Computed values

crystal, symmetry, case, method, result
NbPdSi, "P6_3/mmc, no. 194", -, HSE06 hybrid DFT, enthalpy of formation -0.60 eV per atom
Cd2O6SrW, "C2/m, no. 12", -, Hartree-Fock, mean atomic volume 14.2 Å^3/atom
AlC2InZr4, "P-6m2, no. 187", lattice parameters set to MgZr4InC2 values, r2SCAN meta-GGA, bulk resistivity at room temperature 21.1 micro-ohm cm
CaIr2SiGe, I4mm, -1% biaxial strain in the (100) plane, HSE06 hybrid DFT, mean atomic volume 16.9 Å^3/atom
Ba3VSe5, I4/mcm, -, DFT (PBEsol), enthalpy of formation -1.59 eV per atom
HfRh2Sc2, "P-3m1, no. 164", -, N12-SX, calculated Eg 0.00 eV
Br6InKSr2, "R3, no. 146", -, MACE-MPA-0 (machine-learned potential), bulk elastic modulus 18 GPa
MgS2Zn, "P3m1, no. 156", +2% [1-100] uniaxial strain, PBEsol+U, energy relative to the unstrained structure 1.656 meV atom⁻¹; applied uniaxial stress (σ > 0 for tension) 1.376 GPa